Compound & Symmetry & Functional & Computed electronic band gap [eV] \\
\hline
LiC5H3O2N4·2H2O & P1 & r2SCAN+rVV10 & 3.50 \\